compound; symmetry; system; method; remark; result
MgSnAt4; -; 2D sheet; HSE06; -; E_vac − E_VBM 5.73 eV
orthorhombic perovskite barium titanium oxide; -; Lu substituting for Ba (Lu_{Ba}), dopant: Lu, 25%; r2SCAN+rVV10; doubtful: the moment doesn't fit the electron count, so bands are partly filled on this k-mesh; "net spin magnetisation per cell 0.608 Bohr magnetons; largest atomic spin magnetic moment 0.135 Bohr magnetons"
orthorhombic MgCdSTe; Pmm2; neutral Cd vacancy defect (Vac_{Cd}), 32-atom simulation cell, with respect to the elemental phases; r²SCAN; -; defect formation energy 2.96 eV
tetragonal BeAl2SiN4; I-42m; Hg substituting for Al (Hg_{Al}), substituted fraction x = 1/16; HSE06; -; "theoretical largest Eg near the Fermi energy 3.311 eV; net spin magnetisation per cell 1 Bohr magnetons; largest atomic spin magnetic moment 0.127 Bohr magnetons"
NaBeP; P63/mmc; (11-20) surface, 7.3 Å film; HSE06; -; electron affinity χ 2.57 eV
orthorhombic LaAl4; Immm; Y substituting for La (Y_{La}), substituted fraction x = 1/5; PBEsol; -; substitution energy E_sub 0.56 eV
tetragonal Ti2NbCN2; I4mm; -; HSE12+SOC; -; theoretical E_gap 0.00 eV
monoclinic TaVMo8Si6; C2; neutral vanadium-on-Si antisite (next to 8 Mo and 2 Si), periodic cell with 32 atoms; r²SCAN; -; average DOS within approximately ±0.4 eV of the Fermi level 0.650 states/eV per atom